crystal & symmetry & method & C44 [GPa] & Poisson's ratio from the Hill-averaged bulk and shear moduli & longitudinal acoustic velocity (polycrystalline average) [km s⁻¹] & S-wave velocity of the polycrystalline material [km s⁻¹] & θ$_D$ from elastic constants [K] \\
\hline
rhombohedral Co$_2$NiCu$_2$ intermetallic & R-3m, no. 166 & EAM (force field) & 52.93 & 0.313 & 5.122 & 2.674 & 396.1 \\